Calculated properties

Ce-Pt-In compound CePt4In [F-43m]
functional: r2SCAN
reflectance at a wavelength of 450 nm: 57 %
reflectance at a wavelength of 550 nm: 55 %
reflectance at a wavelength of 633 nm: 54 %
reflectance at a wavelength of 650 nm: 52 %

Mg-Cu-Ag compound Mg4Cu3Ag [P4/mmm]
functional: r2SCAN
reflectance at a wavelength of 450 nm: 82 %
reflectance at a wavelength of 550 nm: 82 %
reflectance at a wavelength of 633 nm: 73 %
reflectance at a wavelength of 650 nm: 71 %

La3PTe2 [C2/m]
functional: r²SCAN+rVV10
reflectance at a wavelength of 450 nm: 27 %
reflectance at a wavelength of 550 nm: 21 %
reflectance at a wavelength of 633 nm: 14 %
reflectance at a wavelength of 650 nm: 13 %

Sm-Co-Ga compound SmCoGa4 [Cmcm]
functional: r2SCAN
reflectance at a wavelength of 450 nm: 58 %
reflectance at a wavelength of 550 nm: 58 %
reflectance at a wavelength of 633 nm: 55 %
reflectance at a wavelength of 650 nm: 56 %

nickel gold phosphide (Ni3AuP8) [R-3]
functional: r2SCAN
reflectance at a wavelength of 450 nm: 58 %
reflectance at a wavelength of 550 nm: 56 %
reflectance at a wavelength of 633 nm: 53 %
reflectance at a wavelength of 650 nm: 53 %

Pd6Ge2Si [P-62m]
functional: r2SCAN
reflectance at a wavelength of 450 nm: 55 %
reflectance at a wavelength of 550 nm: 55 %
reflectance at a wavelength of 633 nm: 51 %
reflectance at a wavelength of 650 nm: 50 %

rhombohedral trinickel carbide
functional: r2SCAN
reflectance at a wavelength of 450 nm: 43 %
reflectance at a wavelength of 550 nm: 48 %
reflectance at a wavelength of 633 nm: 54 %
reflectance at a wavelength of 650 nm: 56 %

MnPd6Ge [P4/mmm]
functional: r2SCAN
reflectance at a wavelength of 450 nm: 61 %
reflectance at a wavelength of 550 nm: 61 %
reflectance at a wavelength of 633 nm: 58 %
reflectance at a wavelength of 650 nm: 58 %

Y2IrCu [P4/mmm]
functional: r2SCAN
reflectance at a wavelength of 450 nm: 41 %
reflectance at a wavelength of 550 nm: 44 %
reflectance at a wavelength of 633 nm: 50 %
reflectance at a wavelength of 650 nm: 50 %

Ba-Rh-Au compound Ba2RhAu [P21/m]
functional: r2SCAN
reflectance at a wavelength of 450 nm: 51 %
reflectance at a wavelength of 550 nm: 50 %
reflectance at a wavelength of 633 nm: 49 %
reflectance at a wavelength of 650 nm: 49 %

Sc-Mg compound Sc3Mg2 [P4/mmm]
functional: r2SCAN
reflectance at a wavelength of 450 nm: 54 %
reflectance at a wavelength of 550 nm: 58 %
reflectance at a wavelength of 633 nm: 53 %
reflectance at a wavelength of 650 nm: 52 %

palladium germanide (PdGe4) [P4/nbm]
functional: r²SCAN+rVV10
reflectance at a wavelength of 450 nm: 70 %
reflectance at a wavelength of 550 nm: 68 %
reflectance at a wavelength of 633 nm: 68 %
reflectance at a wavelength of 650 nm: 69 %

Y-Ni-Sn compound Y3Ni4Sn4 [Immm]
functional: r2SCAN
reflectance at a wavelength of 450 nm: 37 %
reflectance at a wavelength of 550 nm: 39 %
reflectance at a wavelength of 633 nm: 52 %
reflectance at a wavelength of 650 nm: 52 %

rubidium cobalt silver hydride (Rb3CoAg2H9) [R-3m]
functional: r2SCAN
reflectance at a wavelength of 450 nm: 18 %
reflectance at a wavelength of 550 nm: 12 %
reflectance at a wavelength of 633 nm: 13 %
reflectance at a wavelength of 650 nm: 14 %

Lu-Rh-In compound LuRhIn5 [P4/mmm]
functional: r2SCAN
reflectance at a wavelength of 450 nm: 60 %
reflectance at a wavelength of 550 nm: 58 %
reflectance at a wavelength of 633 nm: 59 %
reflectance at a wavelength of 650 nm: 59 %

Y-Hf-Cu compound YHfCu10 [Pmmm]
functional: r2SCAN
reflectance at a wavelength of 450 nm: 51 %
reflectance at a wavelength of 550 nm: 59 %
reflectance at a wavelength of 633 nm: 65 %
reflectance at a wavelength of 650 nm: 66 %